| compound | symmetry | system | method | remark | result | expt. |
|---|---|---|---|---|---|---|
| ZrNi$_2$Cd$_3$ | P6/mmm | - | hybrid DFT (HSE06) | - | DOS near E$_F$ (about ±0.2 eV) 0.561 states/eV per atom | - |
| Mg$_4$Pd$_3$In | P4/mmm | on the lattice of Mg4Ag3In | hybrid DFT (HSE06) | - | computed E$_g$ 0.00 eV | - |
| AgAl$_2$Te$_3$I | Cm | - | DFT (r2SCAN) | - | mean distance between the Te site and its first-shell neighbors 2.685 Å | - |
| NaLiAl2Se4 | I-4 | - | DFT (LDA) | - | computed E$_g$ 2.82 eV | - |
| Hf$_2$SnS$_4$Se$_2$ | Cm | - | DFT (LDA) | - | average volume per atom 22.4 Å3/atom | - |
| NaLi2AsBr6 | R-3 | - | PBEsol+D3(BJ) | - | formation enthalpy -1.42 eV per atom | - |
| Cd$_3$Zn$_4$Se$_7$ | R3m | - | Stillinger-Weber (force field) | without LO-TO splitting | top zone-centre optical mode 323 1/cm | - |
| SrRhGa | P4/nmm | - | MACE-MPA-0 (machine-learned potential) | without LO-TO splitting | top zone-centre optical mode 209 1/cm | - |
| In4AlP5 | I-4m2 | - | DFT (PBEsol) | - | harmonic average of the effective mass of holes over crystal directions 0.175 mₑ; Voigt–Reuss–Hill shear modulus 34.40 GPa; isotropic Young's modulus in the Voigt–Reuss–Hill (VRH) scheme 88.77 GPa; C$_{11}$ 124.6 GPa; C$_{12}$ 32.80 GPa | - |
| TiTaAl | P63/mmc | - | DFT (PBEsol) | - | formation enthalpy -0.31 eV per atom | - |
| Zr$_3$Se$_3$S$_2$Te | P1 | - | rVV10 | - | B$_0$ 33 GPa | - |
| CaPb$_4$S$_5$ | Immm | - | hybrid DFT (HSE06) | - | computed E$_g$ 1.31 eV | - |
| SnPbSi$_2$CGe$_3$ | Cm | - | DFT (LDA) | - | DOS near E$_F$ (about ±0.4 eV) 0.149 states/eV per atom | - |
| Ta$_2$NbIr | Fm$\bar{3}$m | - | HSE12s | - | computed E$_g$ 0.00 eV | - |
| Hf$_2$WB$_2$ | P4/mbm | - | BEEF-vdW | - | average volume per atom 13.5 Å3/atom | - |
| W$_4$Ru | I4/mmm | - | r²SCAN+SOC | - | average volume per atom 15.6 Å3/atom | - |
| In$_3$Ga$_3$NPSb$_4$ | Pmm2 | - | DFT (LDA) | doubtful: it includes the strain energy of another functional's geometry | mixing energy relative to In$_6$NPSb$_4$ and Ga$_6$NPSb$_4$ in the Pmm2 structure 31.14 meV/atom | - |
| MgAg$_2$SnTe$_4$ | I$\bar{4}$2m | - | hybrid DFT (HSE06) | - | computed E$_g$ (direct) 0.813 eV | - |
| Ag$_2$CdGeSeTe$_3$ | Cm | +2% uniaxial strain along [100] | hybrid DFT (HSE06) | - | average volume per atom 31.1 Å3/atom | - |
| YSc$_2$InN$_4$ | Pmmm | +2.25% biaxial strain in the (010) plane, other dimensions held | sX-LDA | - | computed E$_g$ (direct) 1.512 eV | - |
| wurtzite cadmium sulfide | P6$_3$mc | - | PBEsol0 | - | computed E$_g$ (direct) 2.473 eV | band gap 2.42 eV (hexagonal) |
| MnHgS$_2$ | P3m1 | on the lattice of CdHgS2 | HISS | - | computed E$_g$ 1.49 eV | - |
| CaLaZn4 | F-43m | - | hybrid DFT (HSE06) | doubtful: it includes the strain energy of another functional's geometry | formation enthalpy -0.28 eV per atom | - |
| TaCu2Al | P4/mmm | - | AM05 | - | computed E$_g$ 0.00 eV | - |